DFT results

Crystal & Space group & Method & Density of states at the Fermi level [per eV per atom] \\
\hline
Sn$_2$Au$_4$MgBa & R-3m & r2SCAN meta-GGA & 0.32 \\
Y3HfIr4 & P4/mmm & r2SCAN meta-GGA & 0.39 \\
Au$_5$Mg & C2/m & r2SCAN meta-GGA & 0.28 \\
Y$_4$LaS$_6$ & Cmcm & r2SCAN meta-GGA & 0.31 \\
Pt$_2$LaSrP$_2$ & P6$_3$/mmc & r2SCAN meta-GGA & 0.21 \\
GaIn$_2$Mg$_3$ & Cmmm & r2SCAN meta-GGA & 0.37 \\
In6IrCl10 & P-1 & r2SCAN+rVV10 & 0.14 \\
Y6WTe2 & P-62m & r2SCAN+rVV10 & 0.80 \\
Ba5Ag2In & I4/mcm & r2SCAN meta-GGA & 0.80 \\
AuRhLa & Pmma & r2SCAN meta-GGA & 0.58 \\
PtRhLa$_2$P$_2$ & P-6m2 & r2SCAN meta-GGA & 0.26 \\
LaSc2O2N & P-3m1 & r2SCAN meta-GGA & 0.18 \\
PdCu$_2$AgCl$_6$ & P-1 & r2SCAN+U+rVV10 & 0.25 \\
Co$_5$Fe$_3$ & Amm2 & r2SCAN meta-GGA & 0.66 \\
Co$_3$Mn$_2$Ge & P-3m1 & r2SCAN meta-GGA & 0.45 \\
Pt$_2$Sr$_3$Ba & C2/m & r2SCAN+rVV10 & 0.40 \\
IrRu$_2$Sc$_3$ & P4/mmm & r2SCAN meta-GGA & 0.51 \\
AuAg$_2$RhBa$_8$ & P2/m & r2SCAN meta-GGA & 0.67 \\
PdRhSrAs$_2$ & I-4m2 & r2SCAN meta-GGA & 0.68 \\
AlCe$_3$ & P2$_1$/m & r2SCAN meta-GGA & 1.78 \\
In$_3$SbTe$_2$ & Immm & r2SCAN+rVV10 & 0.27 \\
PtPd$_3$La$_2$P$_4$ & P-4m2 & r2SCAN meta-GGA & 0.30 \\
EuRu(PO4)2 & C2/m & r2SCAN meta-GGA & 0.67 \\
HgAu$_2$Th & Fm-3m & r2SCAN meta-GGA & 0.51 \\